First-principles data

Crystal & Space group & Theory & n(0) & Electronic dielectric constant & Optical constant n at 589 nm & Optical birefringence (λ → ∞) & Birefringence at 589 nm & Direct absorption onset at α = 1 μm⁻¹ [eV] \\
\hline
C12H24AgI3S6 & C2/m & r²SCAN+rVV10 shifted to the HSE06 gap & 1.98 & 3.91 & 2.09 & 0.447 & 0.634 & 2.40 \\